When an MFM capacitor of tetragonal (P4mm) PbTiO3 (001) with its TiN(001) top and bottom electrodes shorted (16 cation planes thick, ending in TiO2 below and PbO above, rock-salt TiN strained to fit the film, abrupt single-domain model, polarized toward the top interface) is calculated with PBEsol on r2SCAN+rVV10 geometries (remark: the same calculation in HSE06 missed its lab check; the electrode is strained by up to 8.1%; sensitive to the k-mesh; carriers spilled into the film in r2SCAN+rVV10, so barriers and fields reflect a pinned band edge, not the interface), the n-type SBH (polarization away from the interface) is -0.06 eV, the φBn at the interface where P points from the film into the electrode is -0.24 eV, the Φp (P pointing away from the interface) is 1.74 eV and the EF − EV at the interface that the polarisation points towards is 1.92 eV.
We ran r2SCAN+rVV10//rev-vdW-DF2 on H loss from cyclo[CH2CH2CH2CH2CH]* to the surface, giving cyclo[CH2CH2CH2CHCH]* + H*, on Ir(111) (remark: not checked against measurements) and found that its reaction energy for separately adsorbed reactants and products is -0.51 eV.
When gaseous SeMe(NCO) (name: (isocyanato)(methyl)selenium) is calculated with ωB97M-V//ωB97X-D3(BJ) (remark: not checked against measurements), the vertical ionization potential is 8.67 eV, the adiabatic ionisation potential (AIP) is 8.49 eV and the EA_ad is 1.31 eV.
We ran DFT-r2SCAN on rock-salt GaN doped with 4.17 at.% Yb (cation basis) (fully relaxed Ga46Yb2N48 supercell, one special quasi-random structure) (remark: not checked against measurements) and found that its a-axis lattice constant is 4.249 Å.